Computed values

isolated Ag adatom at the A step of stepped Au(111) (square microfacet) | DFT (PBEsol) | energy at the step's foot relative to the terrace -0.638 eV
isolated Bi adatom at the A step of stepped Hf(0001) (square microfacet) | RPBE (remark: the slab's magnetism may be an artefact) | energy at the step's foot relative to the terrace -0.495 eV